Computed values

Mo (Im-3m), (100) surface by r2SCAN meta-GGA → E_vac − EF 3.1 eV; vs measured: work function 4.4 eV (bcc, single crystal, (100) face, thermionic emission)
(001)-oriented Zr5Np4C5N4 surface (I4/mmm) by r2SCAN meta-GGA → E_vac − EF 2.7 eV
Pt2HfIn (Fm-3m), (211) surface by DFT (PBEsol) → E_vac − EF 4.2 eV
(012)-oriented Pd4CaBaSi4 surface (Pmma) by r2SCAN meta-GGA → E_vac − EF 3.5 eV
(310)-oriented B2 RuSc surface (Pm-3m) by r2SCAN meta-GGA → E_vac − EF 3.5 eV
(331)-oriented Heusler AlTiPd2 surface by r2SCAN meta-GGA → E_vac − EF 4.0 eV
BaHf3N4 (R-3m), (0001) surface by r2SCAN meta-GGA → E_vac − EF 2.8 eV
(210)-oriented CoFeP surface (Pnma) by r2SCAN meta-GGA → E_vac − EF 4.8 eV
(0001)-oriented Sn3Nb6C4 surface (P-31m) by r2SCAN+rVV10 → E_vac − EF 5.2 eV
Pd4Pt4Bi (I4/mmm), (110) surface by r2SCAN+rVV10 → E_vac − EF 4.6 eV
(011)-oriented Ta2MnCu3Rb6Se4S8 surface (Fddd) by r2SCAN meta-GGA → E_vac − EF 3.2 eV
PdPtCdSn (Cmcm), (001) surface by DFT (PBEsol) → E_vac − EF 4.5 eV
(105)-oriented Rh2SmSi2 surface (I4/mmm) by r2SCAN meta-GGA → E_vac − EF 3.8 eV
(101)-oriented HfTmN2 surface (I4_1/amd) by r2SCAN meta-GGA → E_vac − EF 2.4 eV
(102)-oriented Rh4FeMn2Sb surface (I4_1/amd) by r2SCAN meta-GGA → E_vac − EF 4.6 eV
(0001)-oriented Hf3AsN3 surface (P-31m) by r2SCAN meta-GGA → E_vac − EF 5.5 eV
NaThIr3Si3 (P4/nmm), (001) surface by r2SCAN+rVV10 → E_vac − EF 2.1 eV
(11-24)-oriented manganese monogermanide surface (P6_3/mmc) by r2SCAN meta-GGA → E_vac − EF 4.4 eV
(0001)-oriented MoMg2B4 surface (R-3m) by DFT-LDA → E_vac − EF 4.5 eV
(001)-oriented Al2PtOs3ZrHfBa surface (Pmmn) by r2SCAN meta-GGA → E_vac − EF 2.2 eV
(001)-oriented Os2Mn surface (Cmcm) by r2SCAN meta-GGA → E_vac − EF 4.8 eV
(121)-oriented NiCo2Nb3Si3 surface (Pnma) by r2SCAN meta-GGA → E_vac − EF 4.5 eV
(011)-oriented RuLa2 surface (Pnma) by r2SCAN meta-GGA → E_vac − EF 2.5 eV
(211)-oriented Zn3Ni4Ge surface (Im-3m), nonmagnetic calculation by r2SCAN meta-GGA → E_vac − EF 4.6 eV
(211)-oriented PdCaGe3 surface (Pm-3n) by DFT (PBEsol) → E_vac − EF 4.0 eV
(100)-oriented Sc5Si2Sb2 surface (Cmce) by r2SCAN meta-GGA → E_vac − EF 4.4 eV
FeRh2Zn (Fm-3m), (210) surface by r2SCAN meta-GGA → E_vac − EF 4.3 eV
(100)-oriented Ti3ON3 surface (I-43m) by r2SCAN meta-GGA → E_vac − EF 3.9 eV
(11-20)-oriented Sn6Co3NiTe6 surface (R-3) by r2SCAN meta-GGA → E_vac − EF 4.5 eV
(14-50)-oriented Ir4Zr3 surface (R-3) by r2SCAN meta-GGA → E_vac − EF 4.3 eV
(001)-oriented Al2NiMg surface (P4/mmm), nonmagnetic calculation by r2SCAN meta-GGA → E_vac − EF 3.4 eV
ScTi3N2 (P63/mmc), (10-12) surface by r2SCAN meta-GGA → E_vac − EF 3.4 eV